Simulation summary

SrCaAuAl intermetallic (Amm2), neutral Al antisite on the Sr site, 24-atom cell, chemical potentials of the pure elements by HSE06 hybrid DFT (remark: doubtful: it includes the strain energy of another functional's geometry) → energy of formation 0.53 eV
Ag3AuAl4S2Te6 (P1) by vdW-DF-cx → hole effective mass mh* harmonically averaged over directions 0.263 m₀
Hf3Co2Zn3 (P31m), neutral N interstitial, 24-atom cell, from the pure elements by r2SCAN meta-GGA (remark: doubtful) → energy of formation -0.79 eV
MoPd2 intermetallic (Cmcm), (001) surface plane, 11.1 Å thick layer by HSE06 hybrid DFT → workfunction 4.91 eV
Hf2ZrNi4Sb4 (hafnium zirconium nickel antimonide) (I-42m), Ni-site Co, on 1 of 16 sublattice sites by GGA-PBEsol (remark: doubtful: the moment doesn't fit the electron count, so bands are partly filled on this k-mesh) → calculated widest gap in the density of states around EF 0.598 eV, calculated occupied-unoccupied gap 0.000 eV
Pd5CuAs (palladium copper arsenide) (P4/mmm) by GGA-PBEsol → density of states N(E) averaged over approximately EF ± 0.4 eV 0.653 states/eV per atom
ordered PtS0.5Se1.5, Se-site Sb (site 5 of 6) in a sheet, 16.7% Sb-doped by r2SCAN meta-GGA → cell length a 3.639 Å, unit-cell parameter b 12.90 Å, height difference Δz between the highest and lowest atoms 2.999 Å, average distance from the dopant site to its 3 nearest neighbors 2.688 Å, per-atom area change ΔA/A0 1.197 %
Mn2FeCo intermetallic (R3m), (11-20) surface plane, 6.1 Å thick layer by MEAM (force field) → surface energy γ 1.86 J/m^2
CsRbInBiI6 (F-43m) by r2SCAN-L → conduction-band effective mass 0.12 m₀
ordered GeS0.125Se0.875 (Cm), neutral Ge antisite on the Se site (site 3 of 5), 32-atom cell, chemical potentials of the pure elements by r2SCAN+rVV10 → energy of formation 2.25 eV
Y2Se2Te (Immm), P substituting for Te, 1 in 7 by evGW0@r2SCAN (remark: doubtful) → calculated widest gap in the density of states around EF 1.399 eV
RuCuZn2 intermetallic (Fm-3m), (110) surface plane, 8.3 Å thick layer by GGA-PBEsol → workfunction 4.71 eV
ScTaO4 (scandium tantalate) (P2/m) by DFT-LDA (remark: doubtful) → conduction-band effective mass 1.45 m₀
211 MAX phase Nb2AlC by WC → density of states N(E) averaged over approximately EF ± 0.4 eV 0.379 states/eV per atom
BaSr (I41/amd) by r2SCAN meta-GGA → cell volume per atom 59.8 Å^3/atom
ordered In0.5GaAl0.5PN (P2) by r2SCAN meta-GGA → mass density 4.702 g/cm³, nearest-neighbor distance averaged over all atoms 2.104 Å, cell length a 5.092 Å, unit-cell parameter b 5.045 Å, lattice constant c 5.105 Å, conventional-cell β 91.38 degrees